Calculated properties

Calculations on orthorhombic Sc$_2$SiSe in Cmcm with r2SCAN yield a mean imaginary part of the interband dielectric function from 800 to 2500 nm of 18.
With r2SCAN, we obtain for TiNb12Al3 in Pmmm a mean imaginary part of the interband dielectric function from 800 to 2500 nm of 60.
With r2SCAN, we obtain for trigonal Nb$_{10}$Ge$_6$P in P-31m a mean imaginary part of the interband dielectric function from 800 to 2500 nm of 50.
Calculations on orthorhombic rhodium zinc silicide (Rh$_3$Zn$_2$Si) in Cmmm with r2SCAN yield a mean imaginary part of the interband dielectric function from 800 to 2500 nm of 19.
Calculations on ErMo6S8 in R-3 with r2SCAN yield a mean imaginary part of the interband dielectric function from 800 to 2500 nm of 2.9.
With r2SCAN, we obtain for ScCuAu in I4mm a mean imaginary part of the interband dielectric function from 800 to 2500 nm of 12.
Calculations on tetragonal palladium indium boride (Pd$_6$In$_2$B) in P4/mmm with r2SCAN yield a mean imaginary part of the interband dielectric function from 800 to 2500 nm of 47.
Calculations on hexagonal Sc$_2$GeTe in P6$_3$/mmc with r2SCAN yield a mean imaginary part of the interband dielectric function from 800 to 2500 nm of 13.
Calculations on tetragonal lithium ruthenium arsenide (LiRuAs) in P4/nmm with r2SCAN yield a mean imaginary part of the interband dielectric function from 800 to 2500 nm of 8.2.
With r2SCAN, we obtain for orthorhombic platinum silicide (PtSi) in Cmcm a mean imaginary part of the interband dielectric function from 800 to 2500 nm of 21.
With r2SCAN, we obtain for hexagonal Zr$_4$AlC$_2$Se in P-6m2 a mean imaginary part of the interband dielectric function from 800 to 2500 nm of 29.
With r2SCAN, we obtain for Fe2Si2Tb in No. 139 a mean imaginary part of the interband dielectric function from 800 to 2500 nm of 27.
Calculations on tetragonal Ta-Ni-Rh compound TaNiRh$_2$ in P4/mmm with r2SCAN yield a mean imaginary part of the interband dielectric function from 800 to 2500 nm of 26.
With r2SCAN, we obtain for hexagonal Sc$_4$MgC$_2$S in P-6m2 a mean imaginary part of the interband dielectric function from 800 to 2500 nm of 9.7.
Calculations on tetragonal palladium cadmium arsenide (Pd$_5$CdAs) in P4/mmm with r2SCAN yield a mean imaginary part of the interband dielectric function from 800 to 2500 nm of 34.
Calculations on ZrNiH3 in Cmcm with r2SCAN yield a mean imaginary part of the interband dielectric function from 800 to 2500 nm of 16.
With r2SCAN, we obtain for orthorhombic Mo-Pd-Pt compound MoPd$_4$Pt$_3$ in Pmmn a mean imaginary part of the interband dielectric function from 800 to 2500 nm of 87.
Calculations on orthorhombic ruthenium zinc phosphide (Ru$_2$ZnP) in Cmcm with r2SCAN yield a mean imaginary part of the interband dielectric function from 800 to 2500 nm of 17.
With r2SCAN, we obtain for hexagonal Hf-Ir-Pd-Al compound Hf$_3$Ir$_2$PdAl$_3$ in P-62m a mean imaginary part of the interband dielectric function from 800 to 2500 nm of 23.
Calculations on tetragonal hafnium molybdenum nitride (HfMoN) in P4/nmm with r2SCAN yield a mean imaginary part of the interband dielectric function from 800 to 2500 nm of 15.
Calculations on ScRh2Cu in P4/mmm with r2SCAN yield a mean imaginary part of the interband dielectric function from 800 to 2500 nm of 34.
With r2SCAN, we obtain for monoclinic Ba$_2$Pt$_6$GeSi in C2/m a mean imaginary part of the interband dielectric function from 800 to 2500 nm of 29.
Calculations on Y4AuTe3 in Cmmm with r2SCAN+rVV10 yield a mean imaginary part of the interband dielectric function from 800 to 2500 nm of 18.
Calculations on monoclinic titanium tin selenide (TiSnSe$_4$) in C2/m with r2SCAN+rVV10 yield a mean imaginary part of the interband dielectric function from 800 to 2500 nm of 9.2.